Calculated properties

Task: estimate the vdW-DF3-opt2 result for Hf₂ZrS₄Te₂ (space group No. 156).
Answer: N(E) within ~0.2 eV of EF 0.269 states/eV per atom

Task: estimate the r2SCAN result for InSnSb (space group No. 186) (+1.2% axial strain in the [0001] direction).
Answer: N(E) within ~0.2 eV of EF 0.384 states/eV per atom, E_strained − E_unstrained 0.644 meV/atom and uniaxial tensile stress (negative in compression) 0.472 GPa

Task: estimate the r2SCAN result for 1T-PdSe₂ (+1% axial strain in the [0001] direction).
Answer: N(E) within ~0.2 eV of EF 0.373 states/eV per atom, mean Fermi velocity ⟨vF⟩ 4.872 10⁵ m/s, E_strained − E_unstrained 0.207 meV/atom and uniaxial tensile stress (negative in compression) 0.272 GPa

Task: estimate the r2SCAN result for EuMg2Au (space group Cmcm).
Answer: N(E) within ~0.2 eV of EF 0.873 states/eV per atom, spin polarization P close to the Fermi level 39.88 %, VRH shear modulus G 23.69 GPa, Hill-averaged Young's modulus 60.42 GPa, maximum local spin moment 6.909 μ_B and Poisson's ratio (Hill) 0.275